Relaxed structures from a DFT study of cleavage through a sheet of interstitial B in the (111) plane of Cu (Fm-3m); 4.52 B per nm² or 1 per 4 primitive cells of the plane, neutral cell, cut between atomic planes 2.06 Å apart

They can include metastable forms, forms that only their symmetry keeps from distorting, and reference structures, such as a clean host or a free molecule. Many lattices were held, and may come from another functional. Learned potentials proposed many of the starting structures, and made any amorphous part.

A slab (1 B and 28 Cu atoms), relaxed in r2SCAN with the first 4 atoms held:
29
Lattice="5.0534 0 0 2.5267 4.3764 0 0 0 24.9" pbc="T T F"
Cu 1.263 0.729 12.439
Cu 3.789 0.729 12.439
Cu 2.526 2.918 12.439
Cu 5.053 2.918 12.439
Cu 1.263 0.722 6.297
Cu 3.789 0.721 6.296
Cu 2.525 2.911 6.296
Cu 5.053 2.911 6.296
Cu 2.526 1.453 8.336
Cu 5.053 1.453 8.336
Cu 3.789 3.641 8.337
Cu 6.316 3.642 8.336
Cu 1.263 2.186 10.385
Cu 3.789 2.185 10.388
Cu 2.526 4.374 10.387
Cu 5.053 4.374 10.387
Cu 2.52 1.471 14.517
Cu 5.059 1.471 14.517
Cu 3.789 3.63 14.487
Cu 6.316 3.649 14.477
Cu 2.558 4.37 16.509
Cu 5.02 4.37 16.509
Cu 6.316 2.194 16.634
Cu 3.789 2.143 16.658
B 6.316 3.875 17.955
Cu 1.263 0.497 18.663
Cu 2.558 2.675 18.87
Cu 5.02 2.675 18.87
Cu 3.789 0.661 19.48

A slab (1 B and 28 Cu atoms), relaxed in r2SCAN with the first 4 atoms held:
29
Lattice="5.0534 0 0 2.5267 4.3764 0 0 0 24.9" pbc="T T F"
Cu 1.263 0.729 12.439
Cu 3.79 0.729 12.439
Cu 2.527 2.917 12.439
Cu 5.053 2.917 12.439
Cu 1.264 0.729 6.293
Cu 3.789 0.729 6.293
Cu 2.527 2.916 6.293
Cu 5.053 2.917 6.296
Cu 2.527 1.458 8.334
Cu 5.053 1.458 8.335
Cu 3.79 3.647 8.335
Cu 6.317 3.647 8.335
Cu 0 0 10.389
Cu 1.263 2.188 10.384
Cu 3.79 2.188 10.384
Cu 5.053 4.376 10.384
Cu 5.053 1.445 14.512
Cu 2.527 1.458 14.471
Cu 3.779 3.653 14.512
Cu 6.328 3.653 14.512
Cu 3.811 2.2 16.531
Cu 6.296 2.2 16.531
Cu 5.053 4.352 16.531
Cu 0 0 16.764
B 2.527 1.458 17.871
Cu 5.053 2.917 18.656
Cu 1.208 0.697 19.08
Cu 3.845 0.697 19.08
Cu 2.527 2.981 19.08

A slab (1 B and 28 Cu atoms), relaxed in r2SCAN with the first 4 atoms held:
29
Lattice="5.0534 0 0 2.5267 4.3764 0 0 0 24.9" pbc="T T F"
Cu 1.263 0.729 12.439
Cu 3.79 0.729 12.439
Cu 2.527 2.918 12.439
Cu 5.053 2.918 12.439
Cu 1.26 0.733 6.299
Cu 3.786 0.732 6.299
Cu 2.523 2.922 6.3
Cu 5.051 2.922 6.298
Cu 2.524 1.463 8.339
Cu 5.051 1.462 8.34
Cu 6.315 3.65 8.338
Cu 3.787 3.651 8.338
Cu 2.525 0.001 10.388
Cu 5.052 0.001 10.39
Cu 3.787 2.191 10.388
Cu 6.316 2.19 10.389
Cu 2.54 1.45 14.52
Cu 5.035 1.478 14.502
Cu 3.796 3.642 14.507
Cu 6.317 3.639 14.471
Cu 5.046 0.045 16.481
Cu 1.261 2.132 16.533
Cu 5.079 4.322 16.565
Cu 3.73 2.215 16.776
B 2.214 3.163 18.05
Cu 1.254 0.16 18.694
Cu 3.821 0.453 18.706
Cu 5.327 2.523 18.772
Cu 2.717 2.286 19.663
